Simulation summary

Si–Nb₀.₆Hf₀.₄O₂.₃ interface; DFT (r2SCAN) (remark: a learned potential made the glass; this method failed its lab check); density of the dielectric 5.550 g cm⁻³; high-frequency dielectric constant of the insulator 4.080
double perovskite TiMgLa₂O₆, r2SCAN-optimized structure; G0W0 and the Bethe-Salpeter equation, for the lowest exciton, which may be dark or indirect; calculated optical band gap energy 4.42 eV
Ti2MnIr2AgGa2 [P-4m2]; DFT (r2SCAN); size of the Mn NMR quadrupolar coupling CQ 0.569 MHz; highest ν_NQR(Mn) 0.171 MHz
FeHfMgSc [P4mm]; r2SCAN + SOC; local orbital moment on Hf for spin quantisation along the c axis -0.028 μB; Hf orbital magnetic moment (spin quantization axis along a) -0.022 μB; Fe orbital magnetic moment (spin quantization axis along a) 0.028 μB
cubic Cu₃NbSe₄(100) with a tetragonal Bi₂OS₂(001) overlayer; r2SCAN+rVV10; work of separation (WoS) 0.50 J/m²; dipole potential step across the interface -0.85 eV
Ce₃LiNa₄Se₈ [R-3m]; hybrid DFT (HSE06); calculated bandgap energy 1.39 eV
C6H8O4Zn [P-1], holes; HSE06 + SOC (remark: The holes are so heavy that they may hop rather than move in bands, which the calculation assumes); Seebeck coefficient at 300 K and a carrier concentration of 1e+18 cm⁻³ 662 uV/K; Seebeck coefficient at 300 K and a carrier concentration of 1e+19 cm⁻³ 464 uV/K; Seebeck coefficient at 300 K and a carrier concentration of 1e+20 cm⁻³ 268 uV/K; Seebeck coefficient at 300 K and a carrier concentration of 1e+21 cm⁻³ 91 uV/K
PuBr₂Cl₃ [Cm]; r2SCAN+rVV10; hole effective mass at 10° from the normal to the ab plane 10 m_0; hole mass along the b-axis 19 m_0; mh at 10° to [100] 30 m_0